DFT results

Q: What does r²SCAN give for Th2MoO4(AsO4)2 (space group C2/c, monoclinic)?
A: The formation energy is -2.53 eV/atom.

Q: What does r²SCAN give for YFeNiSi2 (space group I-4m2, tetragonal)?
A: The formation energy is -0.71 eV/atom.

Q: What does r²SCAN give for HfTi12Ge11O48 (space group Cmmm, orthorhombic)?
A: The D_calc is 5.31 g/cm^3 and the E_hull (compound itself excluded from the hull) is 25 meV atom⁻¹.

Task: estimate the r2SCAN+rVV10 result for Li4Ca3Si2N6 (space group C2/m, monoclinic).
Answer: volume 11.1 Å³/atom

Q: What does r²SCAN give for AcNiIrInGa (space group P4/nmm, tetragonal)?
A: The volume is 20.3 Å³/atom.

Q: What does G0W0@r2SCAN give for Zn2Be4SeS5 (space group Cm, monoclinic) (start: r²SCAN)?
A: The minimum over k of E_c(k) − E_v(k) in r2SCAN-based G0W0 is 4.69 eV and the r2SCAN-based G0W0 direct–fundamental gap difference is 0.29 eV.

Task: estimate the r²SCAN result for Ti16Os16Ir16Ga15Ge (space group I-43m, cubic).
Answer: magnetization M 0.00 μB/atom

Q: What does r²SCAN give for ZrWC2 (space group R-3m, rhombohedral)?
A: The D_calc is 10.81 g/cm^3, the E_hull (compound itself excluded from the hull) is 115 meV atom⁻¹, the E_coh per atom is 7.70 eV/atom and the DOS at the Fermi level is 0.27 per eV per atom.

Q: What does r2SCAN+rVV10 give for SrHf(BO3)2 (space group P-31c, trigonal)?
A: The D_calc is 5.29 g/cm^3, the E_hull (compound itself excluded from the hull) is 7 meV atom⁻¹ and the E_coh per atom is 7.07 eV/atom.

Q: What does r²SCAN give for the Zr2Ge (211) surface (space group I4/mcm, tetragonal)?
A: The workfunction is 4.03 eV.

Q: What does r²SCAN give for Hf2Hg2N (space group P-3m1)?
A: The D_calc is 14.59 g/cm^3, the E_hull (compound itself excluded from the hull) is 13 meV atom⁻¹, the E_coh per atom is 4.53 eV/atom and the DOS at the Fermi level is 0.28 per eV per atom.

Q: What does r²SCAN give for Ba2LaSc4In3O2 (space group I4/mmm, tetragonal)?
A: The compression modulus is 45 GPa.